DFT results

PET-OMat-S (machine-learned potential) run on Ti2PtCu (P4/mmm) finished: c44 = 60.51 GPa, Poisson's ratio (Hill) = 0.403
LDA run on As2S2Te (I41md) (remark: doubtful: it relaxed to a cell whose proportions differ from the given one's by over 8%) finished: electron effective mass = 0.28 m₀
GGA-PBE run on LiCaHgAl (F-43m) finished: density of states N(E) averaged over approximately EF ± 0.2 eV = 0.199 states/eV per atom, average band velocity magnitude at EF = 5.030 10⁵ m/s
GGA-PBE run on PbO, sheet, +1% biaxial strain in its plane finished: energy difference ΔE with respect to the unstrained lattice = 1.310 meV/atom, mean normal membrane stress (tension positive) = 0.495 N/m
GGA-PBE run on KNaH4N2 (Pm), at 1.5 GPa finished: V/N = 11.7 Å³ per atom
GGA-PBEsol run on B2 osmium monosilicide, [110]–[001] shear strain: +1.5% (remark: without LO-TO splitting) finished: highest optical phonon frequency at Γ = 267 cm⁻¹
r²SCAN+rVV10 run on MnMg2S3 (I-4m2) (remark: doubtful) finished: directional harmonic mean hole mass ⟨1/mh*⟩⁻¹ = 2.151 m₀
GFN1-xTB (tight binding) run on ordered Sn0.1Si0.9 (I-4), same cell size and shape as GeSi9 (remark: without LO-TO splitting) finished: highest optical phonon frequency at Γ = 477 cm⁻¹
GGA-PBE run on LaScAl2O6 (Imm2), +1% [001] uniaxial strain finished: computed minimum direct energy gap = 3.658 eV
LDA run on cubic zirconium dioxide finished: computed bandgap energy = 3.35 eV [experiment: band gap = 5.8 eV (cubic fluorite, indirect)]
LDA run on ordered Hf0.75Zr0.25S2 (C2/m) finished: ρ_calc = 5.844 g/cm^3, average distance from each atom to its closest neighbor = 2.482 angstrom, unit cell dimension a = 12.42 angstrom, cell parameter along the b axis = 7.203 angstrom, lattice parameter c = 5.611 angstrom, conventional-cell β = 90.01 degrees
GGA-PBEsol run on InAl2N3 (Cmc21) finished: electron effective mass = 0.25 m₀
LAK run on Li2BiNbO6 (P4/m) finished: computed bandgap energy = 0.44 eV
GGA-PBE run on MnMgSe2 (R3m) (remark: not the ground state) finished: V/N = 26.3 Å³ per atom
PBE+D3(BJ) run on WMoSe3Te (P3m1), -3% [1-100] uniaxial strain finished: V/N = 20.4 Å³ per atom
GGA-PBE run on TaNb2WB4 (R3m) finished: computed bandgap energy = 0.00 eV